{"compound": "MnFeCo2Ni4", "space_group": "P4/mmm", "method": "DFT-PBEsol", "a [Å]": 3.464, "lattice parameter c [Å]": 7.101}
{"compound": "Ba2HgS3", "space_group": "Pnma", "system": "substitutional Sb impurity at the S site (site 1 of 3), 1 out of 24", "method": "hybrid DFT (HSE06)", "a [Å]": 9.025, "lattice constant b [Å]": 4.384, "lattice parameter c [Å]": 17.42, "average distance from the dopant site to its 2 nearest neighbors [Å]": 2.708, "ΔV_atom/V_atom [%]": 1.341}
{"compound": "Sc2CoAs", "space_group": "Amm2", "method": "DFT (r2SCAN)", "a [Å]": 3.885, "lattice constant b [Å]": 3.595, "lattice parameter c [Å]": 9.921, "ρ [g/cc]": 5.364, "mean NN distance [Å]": 2.594, "minimum interatomic distance [Å]": 2.486}
{"compound": "NbRh", "space_group": "P4/mmm", "system": "substitutional W impurity at the Nb site, with 12.5% tungsten", "method": "DFT (r2SCAN)", "a [Å]": 2.839, "lattice parameter c [Å]": 3.851, "average distance from the dopant site to its 12 nearest neighbors [Å]": 2.767, "ΔV_atom/V_atom [%]": -0.715}
{"compound": "full-Heusler MnCo2Al", "system": "substitutional Ni impurity at the Co site, with 12.5% nickel", "method": "DFT-PBEsol", "a [Å]": 5.639, "average distance from the dopant site to its 8 nearest neighbors [Å]": 2.456, "ΔV_atom/V_atom [%]": 0.776}
{"compound": "CaVF5", "space_group": "C2/c", "system": "substitutional Cl impurity at the F site (site 3 of 3), 1 out of 20", "method": "hybrid DFT (HSE06)", "a [Å]": 9.253, "lattice constant b [Å]": 6.476, "lattice parameter c [Å]": 7.675, "mean shortest interatomic distance from the doping site [Å]": 2.300, "ΔV_atom/V_atom [%]": 2.118}
{"compound": "MoP2", "space_group": "Cmc21", "system": "substitutional As impurity at the Mo site, with 8.33% arsenic", "method": "DFT (r2SCAN)", "a [Å]": 3.194, "lattice constant b [Å]": 11.30, "lattice parameter c [Å]": 5.011, "average distance from the dopant site to its 7 nearest neighbors [Å]": 2.658, "ΔV_atom/V_atom [%]": 2.142}
{"compound": "KAgF4", "space_group": "I4/mcm", "system": "substitutional Au impurity at the Ag site, 1 out of 4", "method": "hybrid DFT (HSE06)", "a [Å]": 6.028, "lattice parameter c [Å]": 11.56, "average distance from the dopant site to its 4 nearest neighbors [Å]": 1.921, "ΔV_atom/V_atom [%]": 0.897}